Within r2SCAN+rVV10, C₂₂H₁₆F₆O₂S₂ (space group P1̄, No. 2) is found to have a B/G of 2.70, a longitudinal sound velocity of 3.28 km/s, a speed of sound (transverse waves) of 1.64 km/s, an average sound speed v_avg of 1.83 km/s, a characteristic Debye temperature Θ of 251 K and a κ_min of 0.77 W/m-K.